First-principles data

diamond (C), S<sub>C</sub>-V<sub>C</sub> pair, charge -1, spin 1/2, about D3d symmetry, nucleus: C with 4 C at 1.54 to 1.56 Å, 4.42 Å from the atom with the most spin, mean of 6 alike; DD-PBE0 on HSE06 geometries; isotropic ¹³C hyperfine coupling a: 7.47 MHz; axial ¹³C hyperfine coupling b (A∥ = a + 2b): 1.07 MHz; net spin on the atom (in its Voronoi cell): 0.009 electrons
4H-SiC, Al<sub>Si</sub>-C<sub>Si</sub> pair, 4H polytype, charge 0, spin 1/2, on the quasi-cubic site of Si and the quasi-cubic site of Si, about C1 symmetry, nucleus: C with 4 Si at 1.88 to 1.90 Å, 2.99 Å from the atom with the most spin; HSE06 hybrid DFT; isotropic ¹³C hyperfine coupling a: 9.51 MHz; axial ¹³C hyperfine coupling b (A∥ = a + 2b): 9.16 MHz; net spin on the atom (in its Voronoi cell): 0.081 electrons; net s spin on the atom (in its PAW sphere): 0.003 electrons; net p spin on the atom (in its PAW sphere): 0.050 electrons